With DFT (PBEsol), we obtain for a neutral native Ag interstitial in Mg2Ag3In3 [P-6m2, #187] (24-atom cell, chemical potentials of the pure elements) (remark: doubtful: it includes the strain energy of another functional's geometry) an energy of formation of 0.60 eV.
Calculations on the neutral S vacancy (site 4 of 8) in HfTiSn2S8 [P3m1, #156] (36-atom cell, chemical potentials of the pure elements) with PBE+D3(BJ) yield an energy of formation of 1.80 eV.
With PBE+D3(BJ), we obtain for the neutral Te vacancy (site 4 of 5) in Zn6SeTe5 [P3m1, #156] (36-atom cell, chemical potentials of the pure elements) (remark: doubtful: it includes the strain energy of another functional's geometry) an energy of formation of 3.03 eV.
With PBE+D3, we obtain for a neutral Li interstitial in In2GaAlO6 [R3] (40-atom cell, from the pure elements) (remark: doubtful: it includes the strain energy of another functional's geometry) an energy of formation of 0.15 eV.
Calculations on a neutral H interstitial in HfS2 [P63mc] (24-atom cell, Hf-rich) with vdW-DF2 (remark: doubtful: it includes the strain energy of another functional's geometry) yield an energy of formation of 1.15 eV.
With DFT (PBE), we obtain for a neutral Si vacancy (site 3 of 8) in GeSi15 [Amm2] (32-atom cell, Si-rich) (remark: doubtful: it includes the strain energy of another functional's geometry) an energy of formation of 3.10 eV.
With PET-MAD-S 1.6 (machine-learned potential), we obtain for the neutral Hf vacancy in Hf2TiN3 [I4/mmm, #139] (30-atom cell, chemical potentials of the pure elements) an energy of formation of 2.22 eV.
Calculations on the neutral Mo vacancy in WMoO4 [P-6m2, #187] (24-atom cell, chemical potentials of the pure elements) with PBE+D3(BJ) yield an energy of formation of 6.03 eV.